Simulation summary

RPBE//rev-vdW-DF2 run on reaction SiHN(C(CH3)(NCH3))(CH3)* ⟶ Me-amd* + SiH* on a NiSi(010) slab terminated by Ni and Si (cell axes ordered b < a < c), Me-amd: N,N'-dimethylacetamidinate (remark: not checked against measurements) finished: ΔEr (each adsorbed species calculated separately) = -0.96 eV
r2SCAN+rVV10//rev-vdW-DF2 run on conversion of adsorbed Rh(acac)3 and adsorbed atomic oxygen into adsorbed Rh(CH3C(O)CHC(CH2)O)(acac)2 and adsorbed OH on Rh(100), acac: acetylacetonate (remark: this method puts whole depositions too far uphill) finished: ΔEr (each adsorbed species calculated separately) = -2.30 eV
r2SCAN+rVV10 run on amorphous InGaZnO4 with a surface OH concentration of 6.9 per nm², reaction O-SiH2Cl* + H2O → O-SiH2(OH)* + HCl (co-reactant's ligand exchange; following O-H* + SiH2Cl2 → O-SiH2Cl* + HCl; the grafted Si is bonded to one O of the surface), periodic surface cell, 1.16 nm² (remark: not checked against measurements; one patch of a glass that a learned potential made; other bonds change too) finished: E_rxn (separated products vs. separated reactants) = 0.00 eV, reaction energy to the adsorbed product state, referenced to the separated reactants, before desorption = -0.37 eV, energy cost of desorbing the gaseous product from the surface = 0.37 eV
r2SCAN+rVV10 run on clean Cu(111), reaction C5H5* → C5H4* + H* (ligand's decomposition on a metal; following CpH → C5H5* + H), periodic surface cell, 0.88 nm² (remark: not checked against measurements) finished: net energy change on reaction, ΔE = 1.08 eV
rev-vdW-DF2 on r2SCAN+rVV10 geometries run on organosilicate glass (SiCOH) with CH3/Si = 1/3 (Si30C10O55H30 model), reaction Si-CH3 + HBr → Si-Br + CH4 of one molecule with one Si-CH3 bond, a single 1.84 Å bond, picked for its low product energy, between the attacked Si (bound to 3 O, 1 C) and the leaving C (bound to 3 H, 1 Si, angles to the bond 111°, 111°, 111°) (remark: the same calculation in r2SCAN+rVV10 missed its lab check on reaction energies; the glass is a bond-switching model) finished: reaction energy E_rxn (w.r.t. the isolated molecule and bare glass, by-product outgassed, negative if downhill) = -0.94 eV
optB88-vdW//rev-vdW-DF2 run on reaction Ir(CH2CHCHCH2)(Cp)* + O* → Ir(CH2CHCHCH2)* + cyclo[CH(O)CHCHCHCH]* on Ir(100) (remark: this method puts whole depositions too far uphill) finished: ΔEr (each adsorbed species calculated separately) = -3.62 eV
rev-vdW-DF2 run on SiHCl3(ad) → SiHCl2(ad) + Cl(ad) on Co/Si-terminated CoSi(100) precovered with 13.7 × 10¹⁴ Si atoms/cm², cell cross-section 1.17 nm^2 (remark: not checked against measurements) finished: ΔEr (each adsorbed species calculated separately) = -1.07 eV
r2SCAN+rVV10//rev-vdW-DF2 run on elementary step Mo(PF3)* → PF3* + Mo* on an Mo/N-terminated β-Mo2N(001) slab (remark: this method puts whole depositions too far uphill) finished: ΔEr (each adsorbed species calculated separately) = 0.39 eV